Calculated properties

Compound	Space group	Functional	Computed bandgap [eV]
La3NiSiS7	P1	hybrid DFT (HSE06)	2.20
La3As5O12	I-43m	DFT (r2SCAN)	3.34
Al5IrSr	P4/mmm	DFT (r2SCAN)	0.00
NH4HF2	Pmna	hybrid DFT (HSE06)	9.29